* EuPd₂Si₂ (P4/nmm): HSEsol theoretical energy gap 0.00 eV
* Sb2Te3 (P-3m1), +3% uniaxial strain along [1-100], other dimensions held: rev-vdW-DF2 E(ε) − E(0) 5.454 meV/atom, uniaxial stress (tension positive) 1.734 GPa